First-principles data

tetragonal AlHgLi₂ [P4/mmm, No. 123] by GGA-PBEsol → density 6.28 g/cm³, states at Fermi level 0.29 per eV per atom
cubic BiSnAu [F4̄3m, No. 216] by r2SCAN meta-GGA → formation energy 0.02 eV/atom
orthorhombic AgI [Cmcm, No. 63] by r2SCAN+rVV10 → density 6.40 g/cm³, energy above competing phases 74 meV/atom, cohesive energy 2.51 eV/atom; vs lab value: AgI (iodargyrite, P63mc): density = 5.683 g/cm³ (X-ray); AgI (phase not stated): cohesive energy = 109 kcal/mol (four-coordinate structure)
orthorhombic RhBaSi [Pnma, No. 62] by r2SCAN meta-GGA → formation energy -0.68 eV/atom
cubic AlZnIr₂ [Fm3̄m, No. 225] by r2SCAN meta-GGA → resistivity at 300 K of a square wire 8 nm wide in r2SCAN 13.3 μΩ cm
trigonal Mg₆ScCaB₄ [P3m1, No. 156] by r2SCAN meta-GGA → formation energy -0.25 eV/atom
monoclinic Sn₄Hg₆Cs₃F₂₃ [C2/m, No. 12] by an independent-particle absorption spectrum (r2SCAN, shifted to HSE06's gap) → birefringence at 589 nm 0.530, refractive index at 589 nm 1.84, theoretical height of the onset of absorption above the band gap 0.17 eV
monoclinic In₂IBr [C2/m, No. 12] by r2SCAN meta-GGA → volume 35.3 Å³/atom
rock-salt CaSe by GGA-PBEsol → mean linear thermal expansion at 300 K in the full quasi-harmonic approximation by PBEsol 15.9 10⁻⁶/K, share of the other modes' expansion at 300 K that stiffening modes cancel, by PBEsol 0.0 %
ZrCl4 [Cmmm] by r2SCAN+rVV10 (remark: without LO-TO splitting) → highest zone-center phonon frequency 373 cm-1
trigonal Y₂H₂Se [P3̄m1, No. 164] by r2SCAN meta-GGA → formation energy -1.33 eV/atom
Li4Zn3Si [P-6m2] by r2SCAN+rVV10 → net magnetic moment 0.00 μB/atom
orthorhombic Cs₂SbP [P2₁2₁2₁, No. 19] by r2SCAN+rVV10 → theoretical band gap 0.91 eV
KLiSe [P4/nmm], carriers: electrons by a thermal average over PBEsol's bands (fitted to HSE06's) → electrons' conductivity mass on HSE06's bands 0.301 mₑ
4H-SnS2 [P63mc], temperature: 600, doping: 20 by r2SCAN's bands with HSE06's correction to the gap (with spin-orbit coupling) → theoretical band gap with spin-orbit coupling, negative for an overlap 2.15 eV
NaCl-type ZrAs by isotropic Eliashberg theory in PBEsol → superconducting temperature by isotropic Eliashberg theory 5.3 K
Li2CoAlO4 [C2/m] by r2SCAN+U, harmonic → mean phonon frequency by r2SCAN+U 447 cm⁻¹, top of the phonon spectrum by r2SCAN+U 780 cm⁻¹, zero-point energy by r2SCAN+U 83.1 meV per atom, mean frequency of Li's vibrations by r2SCAN+U 369 cm⁻¹, root-mean-square displacement of Li along one axis at 298 K by r2SCAN+U 0.106 Å, root-mean-square displacement of Li along one axis at 0 K by r2SCAN+U 0.0838 Å
TiBeB [P-6m2], no spin by r2SCAN meta-GGA → density 3.86 g/cm³, cohesive energy 5.47 eV/atom, states at Fermi level 0.345 per eV per atom
triclinic H₂₀Si₁₇O₇F₁₄ [P1, No. 1] by HSE06 hybrid DFT → theoretical least direct gap 4.74 eV
Rb2MoO3(SeO3) [Pnma] by r2SCAN meta-GGA → formation energy -1.85 eV/atom
hexagonal Pt₃Ni₃NbSc [P6₃/mmc, No. 194] by r2SCAN meta-GGA → formation energy -0.66 eV/atom
trigonal GaSr₂Si₃ [P3m1, No. 156] by r2SCAN meta-GGA → net magnetic moment 0.00 μB/atom
rhombohedral MgCsH₃ [R3̄m, No. 166] by r2SCAN+rVV10 → volume 16.3 Å³/atom
HfPdGe [P-62m] by phonons alone in PBEsol, at 300 K → mean free path of electrons at 300 K 6.0 nm